Calculated properties

Ga9Hf2Mg in No. 123 was studied in HSE06, where its D(E) averaged from about 0.4 eV below to about 0.4 eV above EF equals 0.356 states/eV per atom. Within PET-OMat-S (machine-learned potential), Au4In in I4/m is found to have an atomic volume of 18.7 Å³/atom. Within GGA-PBEsol, a neutral Eu vacancy in EuAu2Ge2 in I4/mmm (25-atom cell) is found to have a mean outward displacement of first-shell atoms from the defect site of 0.006 Å and a maximum displacement of a host atom from its unrelaxed position of 0.061 Å. As substituting for O (site 2 of 2) in Pb3O4 in P42/mbc (1 in 16) was studied in LDA, where its calculated ε(lowest unoccupied) − ε(highest occupied) equals 0.018 eV. F5Li3OV in No. 1 was studied in HSE06, where its calculated ε(lowest unoccupied) − ε(highest occupied) equals 4.392 eV and its largest local magnetic moment (spin contribution) equals 0.798 μB. The (001) facet of K2Se4TlV in No. 121 (t_film = 7.6 Å) was studied in HSE06, where its EA equals 3.54 eV. A neutral V_{Te} center in Pb5SSe2Te2 in No. 12 (30-atom supercell) was studied in SG4, where its calculated largest gap near EF equals 0.304 eV and its calculated ε(lowest unoccupied) − ε(highest occupied) equals 0.209 eV. When O5V2 (Pmmn) is measured, the band gap is 2.1 eV. Within HSE06+D3, α-O5V2 is found to have a calculated E_gap of 3.57 eV.